Computed values

Q: What does r2SCAN meta-GGA give for the point defect Mo(W) in D019 WIr3 (site fraction 1/6)?
A: The substitution energy is 0.0 eV.

When bulk TaN (ε, hexagonal B35) is measured, the band gap is 0 eV (a metal, no gap).
Task: estimate the revPBE result for the (11-20) surface of theta-TaN (P-6m2) (7.3 Å film).
Answer: calculated VBM–CBM gap 0.0 eV

Q: What does MACE-MPA-0 (machine-learned potential) give for the (100) facet of ordered W0.2Mo0.8 (C2/m) (film 6.5 angstroms in thickness)?
A: The E_surf is 3.2 J/m2.

Q: What does HSE06@PBE give for a (10-10) surface slab of ZnTe (t ≈ 7 Å, outermost Te atoms replaced with S)?
A: The VBM depth below vacuum is 6.4 eV.

Q: What does GGA-PBEsol give for the (10-10) surface of LiAgF2 (R-3m) (4.3 Å film)?
A: The VBM depth below vacuum is 4.9 eV.

Q: What does r2SCAN meta-GGA give for CoNiAl2 (P4/mmm)?
A: The density of states N(E) averaged over approximately E_F ± 0.4 eV is 0.281 states/eV per atom, the DOS spin polarization near E_F is 23.67 % and the maximum local spin moment is 0.998 μB.

Q: What does GGA-PBEsol give for the (10-10) facet of ordered W0.5Mo0.5N (P-3m1) (film 7.3 angstroms in thickness)?
A: The work function φ is 4.6 eV.

Q: What does r2SCAN+D3(BJ) give for ordered Sn0.5Ge0.5S2 (I4_1/a)?
A: The lattice parameter along the a axis is 5.116 angstrom, the unit-cell parameter c is 22.12 angstrom, the ρ is 3.667 g cm⁻³, the average nearest-neighbor distance is 2.261 angstrom and the mean spacing of neighbouring layers is 5.529 angstrom.

Task: estimate the TPSS result for Zr2VRe3 (P6_3/mmc).
Answer: density of states N(E) averaged over approximately E_F ± 0.4 eV 0.819 states/eV per atom

Task: estimate the GGA-PBEsol result for Ga2PAs (Pmc21).
Answer: ρ 4.779 g cm⁻³, average nearest-neighbor distance 2.377 angstrom, lattice parameter along the a axis 3.910 angstrom, unit-cell parameter b 6.771 angstrom, unit-cell parameter c 6.442 angstrom and Ga–neighbour distance averaged over the 4 closest atoms 2.402 angstrom

When SiO2 (amorphous) is measured, the electron affinity is 0.9 eV (298 K).
Task: estimate the PBEsol+D3(BJ) result for the (0001) surface of alpha-quartz SiO2 (P3221) (12.7 Å film).
Answer: electron affinity (EA) 4.5 eV

Task: estimate the GGA-PBEsol result for the point defect Re(i) (q = 0) in MoReS2Te2 (Imm2) (24-atom host supercell).
Answer: density of states N(E) averaged over approximately E_F ± 0.4 eV 0.388 states/eV per atom

Q: What does GGA-PBE give for the point defect v(N) (q = 0) (next to 2 Ge and 1 Si) in ordered Ge1.5Si1.5N4 (P-6) (28-atom supercell, elemental reference states) (remark: doubtful: it includes the strain energy of another functional's geometry)?
A: The defect formation energy is 3.2 eV.

Task: estimate the GGA-PBEsol result for the (110) facet of VNbO4 (I4_1md) (film 4.7 angstroms in thickness).
Answer: electron affinity (EA) 5.0 eV

Q: What does r2SCAN meta-GGA give for ordered SiSe0.5S1.5 (C2) (remark: doubtful: it includes the strain energy of another functional's geometry)?
A: The mixing energy relative to SiS2 and SiSe2 in the I-42d structure is 5.694 meV/atom.

Q: What does PW91 give for Na2Zn2CSe (P4mm)?
A: The conduction-band effective mass is 0.12 m_0.

Q: What does GGA-PBEsol give for the (001) facet of ThPd (Pnma) (film 5.8 angstroms in thickness)?
A: The E_surf is 1.5 J/m2.

Task: estimate the DFT-LDA result for a (311) surface slab of Sr (t ≈ 8 Å, outermost Sr atoms replaced with Cs).
Answer: density of states N(E) averaged over approximately E_F ± 0.2 eV 1.283 states/eV per atom

Task: estimate the r2SCAN meta-GGA result for α-LiH2N (I-4).
Answer: calculated widest gap in the density of states around E_F 3.926 eV and calculated HOMO-LUMO gap 3.926 eV

Experimentally, As (R-3m) has a work function of 3.75 eV (polycrystal, not well substantiated, photoelectric).
Task: estimate the r2SCAN meta-GGA result for a sheet of As (Cmce) (5 layers).
Answer: work function φ 4.4 eV

Task: estimate the GGA-PBE result for Si substituting for In (site 2 of 2) in In2GaAlN4 (I-4) (1 in 8).
Answer: calculated widest gap in the density of states around E_F 1.222 eV and calculated HOMO-LUMO gap 0.000 eV

Q: What does r2SCAN+rVV10 give for a neutral O interstitial in 2H-WS2 (P63/mmc) (under +2% of biaxial strain in the (0001) plane, 24-atom cell, W-rich) (remark: doubtful: it includes the strain energy of another functional's geometry)?
A: The defect formation energy is 0.1 eV.

Q: What does DFT-LDA give for the (110) facet of TiNi2Al (Fm-3m) (film 4.2 angstroms in thickness)?
A: The density of states N(E) averaged over approximately E_F ± 0.2 eV is 1.184 states/eV per atom.

Q: What does r2SCAN meta-GGA give for SnGeSi4 (P21)?
A: The lattice parameter along the a axis is 5.668 angstrom, the unit-cell parameter b is 5.657 angstrom and the unit-cell parameter c is 8.941 angstrom.